Computed values

hexagonal Ca₆CoN₅ in P6₃/mcm, at 300 kelvin / r2SCAN / frequency ω at which the normalized cumulative κ_L reaches 50% 78 cm-1 / frequency ω at which the normalized cumulative κ_L reaches 90% 205 cm-1
RbNdP4O12 in C2/c, at 300 K / r2SCAN / frequency ω at which the normalized cumulative κ_L reaches 50% 49 cm-1 / frequency ω at which the normalized cumulative κ_L reaches 90% 327 cm-1
triclinic Cr(SeO₃)F in P1̄, at 300 kelvin / r²SCAN+U / frequency ω at which the normalized cumulative κ_L reaches 50% 66 cm-1 / frequency ω at which the normalized cumulative κ_L reaches 90% 229 cm-1
triclinic Ni₆O₇ in P1̄, at 600 kelvin / r²SCAN+U / frequency ω at which the normalized cumulative κ_L reaches 50% 84 cm-1 / frequency ω at which the normalized cumulative κ_L reaches 90% 173 cm-1